{"compound": "CdZn15Be16Se32", "space_group": "I-4", "method": "B3LYP", "net moment [μB per atom]": 0.00}
{"compound": "TmNiC2", "space_group": "Amm2", "method": "r2SCAN meta-GGA", "remark": "4f moments left out", "net moment [μB per atom]": 0.00}
{"compound": "BaHfN2", "space_group": "P4/nmm", "method": "r2SCAN meta-GGA", "density [g/cm³]": 7.96, "energy above competing phases [meV/atom]": -115, "cohesive energy [eV/atom]": 6.09}
{"compound": "LaIr3Ge2", "space_group": "P6/mmm", "method": "r2SCAN meta-GGA", "density [g/cm³]": 13.46, "energy above competing phases [meV/atom]": 9, "cohesive energy [eV/atom]": 6.23, "states at Fermi level [per eV per atom]": 0.22}